Compound & Space group & System & Functional & Remark & Result \\
\hline
MgHg$_4$S$_4$Se & R3m & +1.6% equibiaxial strain in (0001), other strain components zero & hybrid DFT (HSE06) & - & calculated smallest direct gap 0.706 eV; energy relative to the unstrained cell 5.349 meV/atom; mean in-plane stress, positive in tension 1.993 GPa \\
AlPtCu$_4$ & F$\bar{4}$3m & - & EAM (force field) & without LO-TO splitting & highest zone-center phonon frequency 402 cm-1 \\
barium hexafluorostannate & Fm$\bar{3}$m & biaxially strained by -0.8% in the (001) plane & DFT (r2SCAN) & without LO-TO splitting & highest zone-center phonon frequency 611 cm-1 \\
TiIr & Cmcm & - & AM05 & - & formation energy -0.84 eV/atom \\